DFT results

| crystal | symmetry | method | result |
|---|---|---|---|
| hexagonal Dy3Ga2Mn3Si | P-62m | DFT (r2SCAN) | states at the Fermi level per eV per atom of its element (Dy 5d) 0.54; states at the Fermi level per eV per atom of its element (Mn 3d) 0.51; states at the Fermi level per eV per atom of its element (Ga 4s) 0.007; states at the Fermi level per eV per atom of its element (Ga 4p) 0.23; states at the Fermi level per eV per atom of its element (Si 3p) 0.14 |
| triclinic C18H16CoN14O2 | P-1 | r2SCAN+rVV10 | mean Bader charge (Co) 1.45 e; mean Bader charge (C) 0.78 e; mean Bader charge (O) -1.24 e; mean Bader charge (N) -1.22 e; mean Bader charge (H) 0.26 e |
| rhombohedral Br3KSr | R-3 | r2SCAN+rVV10 | mean electron effective mass 0.39 m_e |
| monoclinic Cl8In2Sr3 | C2/m | r2SCAN+rVV10 | mean Bader basin volume (Sr) 18.8 Å³; mean Bader basin volume (In) 33.1 Å³; mean Bader basin volume (Cl) 37.1 Å³ |